First-principles data

At the HSE06-D3(BJ)//r²SCAN+rVV10 level, the reaction O-[C3H9Si]* + WCl5 → O-WCl4* + [C3H9Si]Cl at a full inhibitor layer of (dimethylamino)trimethylsilane (bound by SiMe3(NMe2) + H* → SiC3H9* + C2H7N; 2.8 per nm²) on amorphous SiO2 with 4.1×10¹⁴ OH/cm² (1.45 nm² periodic slab model) (remark: not checked against measurements; one patch of a glass that a learned potential made; the slab has a lower form) shows a transition-state energy relative to the separated reactants of 1.31 eV, an activation energy Ea referenced to the adsorbed state of 2.03 eV, a reaction energy to the adsorbed products, relative to the separated reactants of 0.35 eV and an E(separated products) − E(separated reactants) of -0.08 eV. According to rev-vdW-DF2//r²SCAN+rVV10, the etch step *NbCl + *Cl → NbCl2(g) (the Nb is an adatom, and takes Cl from the terrace) on Nb(110) with 0.8 Cl/nm² on the terrace (in-plane supercell area: 1.23 nm2) (remark: not checked against measurements; its electronic state is in doubt) has an energy barrier of 0.43 eV and a reverse activation barrier relative to the adsorbed products of 0.37 eV. At the PBEsol + Landauer transport level, P at the Σ13 (431)[-111] symmetric tilt grain boundary in bcc Mo (substituting for Mo, 3.95 solute atoms per nm²) (remark: the same calculation in r2SCAN missed its lab check on pure metals' clean boundaries; the solute changed the boundary's structure; may not be converged) shows an excess specific resistance relative to the clean boundary of 0.149 fΩ m², a resistance–area product (RA) of 0.920 fΩ m², a mean electron reflectance of 53.0 % and a ballistic Landauer conductance per unit area of 0.5761 ×10¹⁵ S/m². According to one-shot HSE06 on r²SCAN+rVV10 orbitals and geometries, a free-standing (100) film of 8 cation layers cut from anatase (I41/amd) TiO2 (in-plane lattice relaxed, with areas as cut, bare) (remark: not checked against measurements; one-shot gaps come out too wide in this compound; the k-mesh can miss a band edge) has a mean electron affinity of the two faces of 3.93 eV and a theoretical energy gap (counting any surface states) of 4.15 eV. According to r²SCAN+rVV10, an unsupported (110) nanosheet comprising 8 cationic layers of m-ZrO2 (P21/c) (1×2 surface cell, no adsorbates) (remark: not checked against measurements) has a cation sublattice layer spacing L1–L2 (L1 at the surface, both faces averaged) of 1.268 Å, a cation sublattice layer spacing L2–L3 (L1 at the surface, both faces averaged) of 2.279 Å, a cation sublattice layer spacing L3–L4 (L1 at the surface, both faces averaged) of 1.438 Å and a cation sublattice layer spacing L4–L5 (L1 at the surface, both faces averaged) of 2.188 Å. At the LAK + Boltzmann transport with a constant mean free path level, ZrTe3 [P21/m] (r2SCAN structure, axes b < a < c) (remark: the same calculation in r2SCAN missed its lab check; without dispersion, so weakly bound layers or chains may lie too far apart; a component's sign depends on the scattering that is assumed; so anisotropic that a polycrystal's value can lie far from the mean; numerically unsure, as it hardly conducts in one direction) shows a directionally averaged low-field Hall coefficient R0 at T = 295 K of -32.1 ×10⁻¹⁰ m³/C. According to transition-state theory on HSE06-D3(BJ)//r²SCAN+rVV10, the reaction PH2C(CH3)3(g) → PHC(CH3)3* + H* (dissociative adsorption; PHC(CH3)3 goes to the Ga atom and H to the As atom) at a threefold atom at the trench's edge and the dimer atom that it bears (bare Ga and bare As) on clean GaAs(001)-β2(2×4) (2.55 nm² cell) (remark: r2SCAN+rVV10 missed its lab check on barriers) has a log k (base 10, s⁻¹) referenced to the adsorbed state, T = 400 °C of 3.2, a log k (base 10, s⁻¹) referenced to the adsorbed state, T = 550 °C of 5.0 and a log k (base 10, s⁻¹) referenced to the adsorbed state, T = 700 °C of 6.2. According to binary-encounter-Bethe (BEB) theory on Hartree-Fock orbitals with an ωB97M-V threshold, gaseous SeMe(SiH3) (name: methyl(silyl)selenium) (remark: not checked against measurements) has a σ_max (total electron-impact ionization) of 11.6 Å² and an incident electron energy at maximum ionization cross section of 62 eV.